{"compound": "SrCoZn2Ga", "space_group": "No. 123", "method": "r²SCAN", "zz component of the Ga electric-field-gradient tensor in its principal axis system [×10²¹ V/m²]": -17.2, "EFG asymmetry parameter η at the Ga site": 0.00, "abs(CQ) for Ga [MHz]": 71.1, "highest-frequency Ga NQR line [MHz]": 35.5}